Simulation summary

BaRuIrAs2 (I-4m2, No. 119) by r²SCAN => nearest-neighbour Ir–As distance 2.43 Å, nearest-neighbour Ru–As distance 2.43 Å, nearest-neighbour Ba–As distance 3.47 Å